Simulation summary

Al2Ba5Er2O13Zr (P6_3/mmc, hexagonal) / r2SCAN / mean Bader atomic volume of barium 25.4 Å³ / mean Bader atomic volume of erbium 12.1 Å³ / mean Bader atomic volume of aluminum 3.5 Å³ / mean Bader atomic volume of zirconium 9.7 Å³ / mean Bader atomic volume of oxygen 16.0 Å³
Bi2ZnO5 (Pbca) / r2SCAN / mean Bader atomic volume of bismuth 16.3 Å³ / mean Bader atomic volume of zinc 10.1 Å³ / mean Bader atomic volume of oxygen 13.8 Å³
NbSe2Ta2Te4 (P3m1, trigonal) / r2SCAN+rVV10 / mean Bader atomic volume of tantalum 15.8 Å³ / mean Bader atomic volume of niobium 14.6 Å³ / mean Bader atomic volume of tellurium 33.1 Å³ / mean Bader atomic volume of selenium 30.3 Å³
YZn (Pnma, orthorhombic) / r2SCAN / mean Bader atomic volume of yttrium 18.8 Å³ / mean Bader atomic volume of zinc 27.9 Å³
Al2Pd7Sr3 (R-3m, rhombohedral) / r2SCAN / mean Bader atomic volume of strontium 18.5 Å³ / mean Bader atomic volume of palladium 23.4 Å³ / mean Bader atomic volume of aluminum 7.4 Å³
GaMg4Sr (Cmcm, orthorhombic) / r2SCAN / mean Bader atomic volume of strontium 22.4 Å³ / mean Bader atomic volume of magnesium 20.6 Å³ / mean Bader atomic volume of gallium 49.4 Å³
GeMo2V (P4_2/mmc, tetragonal) / r2SCAN / mean Bader atomic volume of vanadium 11.1 Å³ / mean Bader atomic volume of molybdenum 15.4 Å³ / mean Bader atomic volume of germanium 16.1 Å³
AgCl6NaRe (P-31c, trigonal) / r2SCAN+rVV10 / mean Bader atomic volume of sodium 8.6 Å³ / mean Bader atomic volume of silver 19.6 Å³ / mean Bader atomic volume of rhenium 13.5 Å³ / mean Bader atomic volume of chlorine 28.1 Å³
IrPtZnZr (I-4m2, tetragonal) / r2SCAN / mean Bader atomic volume of zirconium 11.8 Å³ / mean Bader atomic volume of iridium 20.3 Å³ / mean Bader atomic volume of platinum 19.9 Å³ / mean Bader atomic volume of zinc 11.6 Å³
PS2Sn6Te3 (C2/m, monoclinic) / r2SCAN+rVV10 / mean Bader atomic volume of tin 23.3 Å³ / mean Bader atomic volume of phosphorus 25.7 Å³ / mean Bader atomic volume of tellurium 35.3 Å³ / mean Bader atomic volume of sulfur 26.4 Å³
CaK2Se4Zn2 (C2/m, monoclinic) / r2SCAN+rVV10 / mean Bader atomic volume of potassium 22.0 Å³ / mean Bader atomic volume of calcium 13.5 Å³ / mean Bader atomic volume of zinc 14.3 Å³ / mean Bader atomic volume of selenium 37.3 Å³
B3C4Lu4 (P-1, triclinic) / r2SCAN / mean Bader atomic volume of lutetium 12.8 Å³ / mean Bader atomic volume of boron 7.5 Å³ / mean Bader atomic volume of carbon 16.0 Å³
GaLa2Si3 (Pmm2, orthorhombic) / r2SCAN / mean Bader atomic volume of lanthanum 23.0 Å³ / mean Bader atomic volume of gallium 20.8 Å³ / mean Bader atomic volume of silicon 22.0 Å³
AlNbNi (Imma, orthorhombic) / r2SCAN / mean Bader atomic volume of niobium 15.9 Å³ / mean Bader atomic volume of nickel 17.0 Å³ / mean Bader atomic volume of aluminum 9.1 Å³
At3GeRb (P2_1/m, monoclinic) / r2SCAN+rVV10 / mean Bader atomic volume of rubidium 30.7 Å³ / mean Bader atomic volume of germanium 24.8 Å³ / mean Bader atomic volume of astatine 53.9 Å³
Cs3La3O8Pu (R-3m, rhombohedral) / r2SCAN+U / mean Bader atomic volume of cesium 33.6 Å³ / mean Bader atomic volume of lanthanum 20.0 Å³ / mean Bader atomic volume of plutonium 16.9 Å³ / mean Bader atomic volume of oxygen 17.4 Å³
Pb3Th (Pm-3m, cubic) / r2SCAN / mean Bader atomic volume of thorium 26.0 Å³ / mean Bader atomic volume of lead 30.4 Å³
CeIrMnSi2 (I-4m2, tetragonal) / r2SCAN / mean Bader atomic volume of cerium 19.2 Å³ / mean Bader atomic volume of manganese 12.0 Å³ / mean Bader atomic volume of iridium 22.7 Å³ / mean Bader atomic volume of silicon 15.7 Å³
La6S2Se3Si (C2/m, monoclinic) / r2SCAN+rVV10 / mean Bader atomic volume of lanthanum 23.3 Å³ / mean Bader atomic volume of silicon 34.0 Å³ / mean Bader atomic volume of selenium 33.2 Å³ / mean Bader atomic volume of sulfur 29.0 Å³
Au6GeSr2Zn (C2/m, monoclinic) / r2SCAN / mean Bader atomic volume of strontium 19.7 Å³ / mean Bader atomic volume of gold 26.4 Å³ / mean Bader atomic volume of zinc 14.3 Å³ / mean Bader atomic volume of germanium 18.4 Å³
Cs3BiU2S9 (P-3m1) / r2SCAN+rVV10 / mean Bader atomic volume of cesium 34.9 Å³ / mean Bader atomic volume of bismuth 21.1 Å³ / mean Bader atomic volume of uranium 17.5 Å³ / mean Bader atomic volume of sulfur 30.0 Å³
CaIr (P6_3/mmc, hexagonal) / r2SCAN / mean Bader atomic volume of calcium 14.6 Å³ / mean Bader atomic volume of iridium 33.8 Å³
Br4Cs5F (I4, tetragonal) / r2SCAN+rVV10 / mean Bader atomic volume of cesium 40.0 Å³ / mean Bader atomic volume of bromine 47.5 Å³ / mean Bader atomic volume of fluorine 21.2 Å³
GePtSn (F-43m, cubic) / r2SCAN / mean Bader atomic volume of platinum 23.4 Å³ / mean Bader atomic volume of tin 19.7 Å³ / mean Bader atomic volume of germanium 18.4 Å³